{"formula": "Al2Ti5CN2", "sg": "R-3m", "xc": "r²SCAN", "mean free path above which phonons carry half of the heat at 300 K (Boltzmann transport, r²SCAN) [nm]": 43.6, "four-phonon contribution to the total scattering rate of heat-carrying phonons at 300 K (BTE, r2SCAN) [%]": 9.6}
{"formula": "Ru3MoY2", "sg": "P63/mmc", "xc": "isotropic Eliashberg theory in r2SCAN", "isotropic Eliashberg Tc (r2SCAN) [K]": 4.3}
{"formula": "BiNi2Te (11-22)", "sg": "P-6m2", "case": "non-spin-polarized", "xc": "r2SCAN+rVV10", "WF [eV]": 4.26}
{"formula": "Mo4InO6", "sg": "P4/mbm", "xc": "r²SCAN", "compression modulus [GPa]": 172}
{"formula": "TaTi5C6", "sg": "C2/m", "xc": "r²SCAN", "minimum over directions of the r2SCAN phonon-limited resistivity ρ at 300 K [μΩ cm]": 13.06}
{"formula": "Nb5Ga", "sg": "Cmmm", "xc": "linear response in r2SCAN", "electron-phonon interaction constant λ": 0.78}
{"formula": "SrBa2O3", "sg": "Immm", "xc": "r2SCAN+rVV10", "D_calc [g/cm^3]": 5.78, "formation energy with respect to competing phases [meV/atom]": 21, "cohesion energy [eV atom⁻¹]": 5.37}
{"formula": "double perovskite TaInCa2O6", "xc": "Boltzmann equation in the hybrid HSE06", "relative coherence contribution to the lattice thermal conductivity at 300 K (BTE, HSE06) [%]": 12.37, "ratio of maximum to minimum directional lattice thermal conductivity at 300 K from the Boltzmann transport equation with HSE06": 1.15, "phonon thermal conductivity κph in the direction where it is lowest, from the Boltzmann equation with HSE06 at 300 K [W/(m K)]": 4.37, "mean relative phonon linewidth at 300 K (BTE, HSE06) [%]": 2.53, "κl,avg (HSE06, T = 300 K) [W/(m K)]": 4.7}